At the r2SCAN+rVV10 level, a wurtzite Al₀.₆₇Sc₀.₃₃N(0001) film sandwiched between Ir-terminated IrAl(001) electrodes under short-circuit conditions (8 cation planes thick, ordered alloy with zigzag chains of the rarer cation, CsCl-type IrAl strained to fit the film, abrupt single-domain model, polarized from bottom to top, with one N moved from the film's outermost layer into the electrode at the top interface, one per 83 Å², neutral cell, planes counted from the interface that the polarization points away from) (remark: not checked against measurements; the electrode is strained by up to 5.7%) shows a defect-induced band shift relative to the Fermi level in cation plane 7 of 0.03 eV and a defect-induced band shift relative to the Fermi level in cation plane 8 of 0.10 eV.